amorphous multicomponent oxide with In, Ga and Zn cations in a mole ratio of 2:3:1, O atom (bonded to 2 In and 2 Ga; 2.85 Å from the defect) at interstitial H (charge -1; as H on metal; nearest metals In at 1.8 Å, In at 2.1 Å, Ga at 2.9 Å, In at 3.0 Å and Ga at 3.4 Å) | LAK on r2SCAN geometries (remark: such values missed their lab check; a learned potential made the glass; usually not the lowest form at this charge) | ¹⁷O C_Q 3.34 MHz
amorphous multicomponent oxide with In, Ga and Zn cations in a mole ratio of 2:1:1, O atom (bonded to 3 In; to 4 In without the defect; 2.38 Å from the defect) at an O vacancy holding two H (charge +2; as one H on metal and a hydroxyl; the missing O was bonded to 3 In; nearest metals In at 1.9 Å, In at 2.1 Å, In at 2.3 Å, In at 3.1 Å and Ga at 3.3 Å) | r2SCAN (remark: such values missed their lab check; a learned potential made the glass) | ¹⁷O C_Q 5.35 MHz | η_Q 0.24
amorphous oxide of In and Ga in the atomic ratio 1:1, O atom (bonded to 2 In and 1 Ga; 2.56 Å from the defect) at interstitial H (charge -1; as H on metal; nearest metals Ga at 1.6 Å, Ga at 2.0 Å, Ga at 2.8 Å, In at 3.2 Å and In at 3.2 Å) | LAK on r2SCAN geometries (remark: such values missed their lab check; a learned potential made the glass; usually not the lowest form at this charge) | ¹⁷O C_Q 5.07 MHz
amorphous multicomponent oxide with In, Ga and Zn cations in a mole ratio of 4:2:3, O atom (bonded to 2 In and 1 Ga; 3.24 Å from the defect) at an O vacancy holding two H (charge +2; as one H on metal and a hydroxyl; the missing O was bonded to 2 In and 2 Ga; nearest metals Ga at 1.8 Å, Ga at 2.2 Å, In at 2.4 Å, In at 2.5 Å and Zn at 3.5 Å) | LAK on r2SCAN geometries (remark: such values missed their lab check; a learned potential made the glass) | ¹⁷O C_Q 3.88 MHz
amorphous InGaZnO4 generated with a cooling rate of 270 K/ps, O atom (bonded to 1 In, 1 Ga and 1 Zn; to 2 In, 1 Ga and 1 Zn without the defect; 3.40 Å from the defect) at interstitial H (charge -1; as H on metal; nearest metals In at 1.9 Å, In at 1.9 Å, Zn at 2.9 Å, Ga at 3.1 Å and Zn at 3.7 Å) | LAK on r2SCAN geometries (remark: such values missed their lab check; a learned potential made the glass; usually not the lowest form at this charge) | ¹⁷O C_Q 2.52 MHz
amorphous oxide of In and Ga in the atomic ratio 2:1, O atom (of a hydroxyl; neighbours Ga at 1.83 Å (which has 4 O), In at 2.16 Å (6 O); H at 0.979 Å; 0.98 Å from the defect) at interstitial H (charge -1; as a hydroxyl; nearest metals Ga at 2.3 Å, In at 2.6 Å, Ga at 2.7 Å, In at 3.0 Å and Ga at 3.5 Å) | HSE06 on r2SCAN geometries (remark: such values missed their lab check; a learned potential made the glass; it may ionize in a larger cell; metals trap two of the electrons, and in HSE06 such forms are almost never as stable as charge +1; includes a lasting rearrangement of the glass; the sign means little, as η is near 1) | ¹⁷O C_Q 6.03 MHz | η_Q 0.93
amorphous oxide of In and Ga in the atomic ratio 3:1, O atom (neighbours In at 1.99 Å (which has 4 O), In at 2.05 Å (5 O), In at 2.13 Å (6 O); 2.01 Å from the defect) at an O vacancy (charge +2; the missing O was bonded to 3 In; nearest metals In at 2.2 Å, In at 2.3 Å, In at 2.3 Å, In at 3.6 Å and In at 3.6 Å) | HSE06 on r2SCAN geometries (remark: such values missed their lab check; a learned potential made the glass) | ¹⁷O C_Q 5.93 MHz | η_Q 0.31
am-Ga2O3, O atom (bonded to 3 Ga; 3.98 Å from the defect) at an O vacancy (charge +2; the missing O was bonded to 3 Ga; nearest metals Ga at 2.6 Å, Ga at 2.8 Å, Ga at 2.8 Å, Ga at 3.0 Å and Ga at 3.2 Å) | r2SCAN (remark: such values missed their lab check; a learned potential made the glass) | ¹⁷O C_Q 5.90 MHz | η_Q 0.77
amorphous multicomponent oxide with In, Ga and Zn cations in a mole ratio of 5:1:6, O atom (bonded to 2 In and 2 Zn; 2.42 Å from the defect) at an O vacancy holding two H (charge +2; as one H on metal and a hydroxyl; the missing O was bonded to 1 In and 3 Zn; nearest metals Zn at 1.8 Å, In at 2.0 Å, Zn at 2.4 Å, Zn at 2.4 Å and In at 3.6 Å) | r2SCAN (remark: such values missed their lab check; a learned potential made the glass; includes a lasting rearrangement of the glass) | ¹⁷O C_Q -3.10 MHz | η_Q 0.23
amorphous In-Ga-Zn oxide (In:Ga:Zn = 1:3:2), O atom (neighbours Zn at 1.90 Å (which has 3 O), Zn at 1.98 Å (4 O), Zn at 1.98 Å (4 O), Zn at 2.07 Å (4 O); 2.48 Å from the defect) at an O vacancy holding one H (charge +1; as H on metal; the missing O was bonded to 1 In, 1 Ga and 2 Zn; nearest metals Ga at 1.7 Å, Zn at 2.1 Å, Zn at 2.3 Å, In at 2.8 Å and Ga at 3.5 Å) | LAK on r2SCAN geometries (remark: such values missed their lab check; a learned potential made the glass) | ¹⁷O C_Q 2.94 MHz | η_Q 0.40
amorphous oxide of In and Ga in the atomic ratio 1:2, O atom (bonded to 3 Ga at 1.79 to 2.00 Å), defect-free, quenched sample 2 | r2SCAN with semicore states (remark: such values missed their lab check; a learned potential made the glass) | ¹⁷O C_Q 4.36 MHz
amorphous multicomponent oxide with In, Ga and Zn cations in a mole ratio of 1:1:4, O atom (bonded to 1 Ga and 3 Zn; 2.93 Å from the defect) at an O vacancy holding one H (charge +1; as H on metal; the missing O was bonded to 1 In and 3 Zn; nearest metals Zn at 1.9 Å, Zn at 1.9 Å, Zn at 1.9 Å, In at 2.4 Å and Zn at 3.4 Å) | LAK on r2SCAN geometries (remark: such values missed their lab check; a learned potential made the glass) | ¹⁷O C_Q -2.46 MHz
amorphous multicomponent oxide with In, Ga and Zn cations in a mole ratio of 1:1:2, O atom (bonded to 2 Ga and 2 Zn; 3.91 Å from the defect) at an O vacancy holding one H (charge -1; as H on metal; the missing O was bonded to 2 Ga and 1 Zn; nearest metals In at 1.8 Å, Zn at 2.1 Å, Ga at 2.7 Å, In at 3.0 Å and Ga at 3.1 Å) | r2SCAN (remark: such values missed their lab check; a learned potential made the glass; it may ionize in a larger cell; metals trap two of the electrons, and in HSE06 such forms are almost never as stable as charge +1) | ¹⁷O C_Q -1.54 MHz | η_Q 0.69
amorphous multicomponent oxide with In, Ga and Zn cations in a mole ratio of 10:1:1, O atom (neighbours In at 2.10 Å (which has 4 O), In at 2.15 Å (6 O), In at 2.26 Å (6 O), In at 2.39 Å (4 O); 2.53 Å from the defect) at interstitial H (charge -1; as H on metal; nearest metals In at 1.8 Å, In at 2.7 Å, In at 2.7 Å, In at 3.1 Å and In at 3.1 Å) | r2SCAN (remark: such values missed their lab check; a learned potential made the glass; usually not the lowest form at this charge) | ¹⁷O C_Q 2.17 MHz | η_Q 0.40
amorphous In-Zn oxide (In:Zn = 1:2), O atom (bonded to 3 In and 1 Zn; 3.61 Å from the defect) at interstitial H (charge +1; as a hydroxyl; nearest metals Zn at 2.3 Å, In at 2.6 Å, In at 2.8 Å, In at 2.9 Å and Zn at 3.2 Å) | LAK on r2SCAN geometries (remark: such values missed their lab check; a learned potential made the glass) | ¹⁷O C_Q 2.27 MHz
amorphous multicomponent oxide with In, Ga and Zn cations in a mole ratio of 1:3:6, O atom (bonded to 1 Ga and 4 Zn; 3.41 Å from the defect) at an O vacancy holding two H (charge 0; as two H on metals; the missing O was bonded to 1 Ga and 3 Zn; nearest metals Ga at 1.9 Å, Zn at 2.0 Å, Zn at 2.0 Å, Zn at 2.3 Å and Ga at 3.4 Å) | LAK on r2SCAN geometries (remark: such values missed their lab check; a learned potential made the glass) | ¹⁷O C_Q -1.81 MHz
amorphous In-Ga-Zn oxide (In:Ga:Zn = 1:2:1), O atom (bonded to 2 In and 1 Ga; 2.54 Å from the defect) at an O vacancy holding one H (charge -1; as H on metal; the missing O was bonded to 3 Ga; nearest metals Ga at 1.4 Å, Zn at 2.0 Å, Ga at 2.3 Å, Zn at 3.0 Å and Ga at 3.2 Å) | LAK on r2SCAN geometries (remark: such values missed their lab check; a learned potential made the glass; metals trap two of the electrons, and in HSE06 such forms are almost never as stable as charge +1) | ¹⁷O C_Q 5.05 MHz
amorphous In-Zn oxide (In:Zn = 1:1), O atom (bonded to 4 In; 1.66 Å from the defect) at interstitial H (charge +1; as a hydroxyl; nearest metals Zn at 2.4 Å, In at 2.5 Å, Zn at 2.6 Å, In at 2.6 Å and In at 2.7 Å) | LAK on r2SCAN geometries (remark: such values missed their lab check; a learned potential made the glass; the sign means little, as η is near 1) | ¹⁷O C_Q 1.23 MHz
amorphous multicomponent oxide with In, Ga and Zn cations in a mole ratio of 2:1:2, O atom (bonded to 1 In and 2 Ga; to 2 In and 2 Ga without the defect; 2.99 Å from the defect) at an O vacancy holding two H (charge +2; as one H on metal and a hydroxyl; the missing O was bonded to 1 In, 1 Ga and 2 Zn; nearest metals Zn at 1.8 Å, Zn at 2.0 Å, Ga at 2.2 Å, In at 2.9 Å and Zn at 3.3 Å) | LAK on r2SCAN geometries (remark: such values missed their lab check; a learned potential made the glass) | ¹⁷O C_Q 4.63 MHz
amorphous multicomponent oxide with In, Ga and Zn cations in a mole ratio of 3:1:2, O atom (bonded to 1 In, 1 Ga and 1 Zn at 1.92 to 2.05 Å), defect-free, quenched sample 5 | r2SCAN with semicore states (remark: such values missed their lab check; a learned potential made the glass) | ¹⁷O C_Q 4.46 MHz
amorphous oxide of In and Zn in the atomic ratio 5:1, O atom (neighbours In at 2.03 Å (which has 5 O), In at 2.03 Å (3 O), In at 2.12 Å (5 O); 2.92 Å from the defect) at an O vacancy holding one H (charge +1; as H on metal; the missing O was bonded to 1 In and 2 Zn; nearest metals In at 1.8 Å, Zn at 2.1 Å, Zn at 2.7 Å, In at 3.6 Å and In at 3.6 Å) | r2SCAN (remark: such values missed their lab check; a learned potential made the glass) | ¹⁷O C_Q 5.74 MHz | η_Q 0.30
amorphous multicomponent oxide with In, Ga and Zn cations in a mole ratio of 3:1:1, O atom (bonded to 4 In; 2.75 Å from the defect) at an O vacancy holding one H (charge +1; as H on metal; the missing O was bonded to 1 In and 3 Zn; nearest metals Zn at 2.0 Å, Zn at 2.1 Å, Zn at 2.4 Å, In at 2.5 Å and In at 3.0 Å) | HSE06 on r2SCAN geometries (remark: such values missed their lab check; a learned potential made the glass; the sign means little, as η is near 1) | ¹⁷O C_Q 1.55 MHz
amorphous multicomponent oxide with In, Ga and Zn cations in a mole ratio of 1:4:1, O atom (bonded to 2 In and 1 Ga; 3.01 Å from the defect) at an O vacancy (charge 0; the missing O was bonded to 1 In and 2 Ga; nearest metals Ga at 1.6 Å, Ga at 1.7 Å, In at 2.0 Å, Ga at 3.0 Å and Ga at 3.3 Å) | HSE06 on r2SCAN geometries (remark: such values missed their lab check; a learned potential made the glass) | ¹⁷O C_Q 4.56 MHz
amorphous Ga-Zn oxide (Ga:Zn = 1:5), O atom (bonded to 4 Zn at 1.93 to 2.02 Å) (the lower in coupling of 2 such), defect-free, quenched sample 2 | HSE06 on r2SCAN geometries (remark: such values missed their lab check; a learned potential made the glass; the sign means little, as η is near 1) | ¹⁷O C_Q -1.95 MHz